We ran DFT (r2SCAN) on the Σ = 9 (221)[1-10] symmetrical tilt boundary in fcc Ir (pulled along its normal at 0 K with the lateral lattice held, 76-site bicrystal 5.4 Å across at its narrowest with boundaries 13 Å apart, 450 eV cutoff, strain counted from the clean bicrystal's length) (remark: not fully relaxed) and found that its radius of the largest empty sphere between nuclei at 12% strain is 3.0 Å and its max. lateral slip, neighbouring atoms, 12% strain is 1.0 Å.
We ran DFT (r2SCAN) on the Σ5 (210)[001] symmetric tilt grain boundary in L12 Al3Sc (pulled along its normal at 0 K with the lateral lattice held, 56-site bicrystal 4.1 Å across at its narrowest with boundaries 13 Å apart, 450 eV cutoff, strain counted from the clean bicrystal's length) (remark: not fully relaxed) and found that its radius of the largest empty sphere between nuclei at 18% strain is 2.9 Å and its max. lateral slip, neighbouring atoms, 18% strain is 0.3 Å.
We ran DFT (r2SCAN) on a Σ5 (210)[001] symmetric tilt boundary in fcc Cu containing interstitial B (GB coverage: 1 B/(0.14 nm²), loading: tension along the GB normal, T: 0 K, lateral lattice: fixed, bicrystal: 30 sites, min. width: 3.6 Å, GB spacing: 12 Å, strain reference: clean bicrystal length) (remark: not fully relaxed) and found that its radius of the largest empty sphere between nuclei at 27% strain is 2.7 Å and its max. lateral slip, neighbouring atoms, 27% strain is 1.4 Å.